Calculated properties

When Co8Ge3Si (Pmm2) is calculated with MACE-MPA-0 (machine-learned potential), the formation energy from the elements is -0.17 eV/atom.

We ran DFT (LDA) on Ge3SO6 (P21/m) and found that its formation energy from the elements is -1.39 eV/atom.

We ran DFT (PBE) on Fe4Ge7Ti2Zr2 (Fmm2) and found that its formation energy from the elements is -0.49 eV/atom.

We ran DFT (r2SCAN) on ZnHfF6 (Fm-3m) (remark: doubtful: it includes the strain energy of another functional's geometry) and found that its formation energy from the elements is -3.55 eV/atom.

We ran PET-MAD-S 1.6 (machine-learned potential) on WMoP3As (Cm) and found that its formation energy from the elements is -0.40 eV/atom.

We ran DFT (r2SCAN) on Ta2WMoP4 (Pm) (remark: doubtful: it includes the strain energy of another functional's geometry) and found that its formation energy from the elements is -0.69 eV/atom.

When AgCu3Au2Sn2 (Amm2) is calculated with DFT (PBEsol) (remark: doubtful: it includes the strain energy of another functional's geometry), the formation energy from the elements is 0.01 eV/atom.

We ran DFT (PBE) on Rb2MgZnH6 (Fm-3m) (remark: doubtful: it includes the strain energy of another functional's geometry) and found that its formation energy from the elements is -0.10 eV/atom.

When cubic PbZrO3 (Pm-3m) (started as Pm-3m) is calculated with LAK (remark: doubtful: it includes the strain energy of another functional's geometry), the formation energy from the elements is -2.79 eV/atom.

When C2Ge3Sn7 (P3m1) is calculated with MACE-MPA-0 (machine-learned potential), the formation energy from the elements is 0.46 eV/atom.

We ran r2SCAN+rVV10 on Bi2Ge4Nb3Sb2Ta (I4mm) (remark: doubtful: it includes the strain energy of another functional's geometry) and found that its formation energy from the elements is -0.23 eV/atom.

We ran DFT (PBEsol) on AgW (Cmmm) and found that its formation energy from the elements is 0.64 eV/atom.